DFT results

Formula & Symmetry & Case & Functional & Average volume per atom [Å³ per atom] \\
\hline
Ga2TaAsO8 & Cmmm & -3.6% biaxial strain in the (010) plane & r2SCAN+D3(BJ)-ATM+SOC & 9.6 \\
HfZrSe2Te2 & #8 & (100) biaxial strain, ε = -1.5% & r2SCAN+D3(BJ)-ATM & 27.8 \\
AgSbS & #12 & under an applied pressure of 3 GPa & HSE06 & 22.9 \\
Ni2AgCuIn2 & P3m1 & - & r²SCAN & 15.1 \\
La2RuGe & Amm2 & - & HSE06 & 25.4 \\
La5YAu4Cd2 & #107 & - & HSE06 & 27.6 \\
Pt2AuAl & #123 & - & optB86b-vdW & 15.4 \\
RuRh3 & I4/mmm & - & optPBE-vdW & 14.1 \\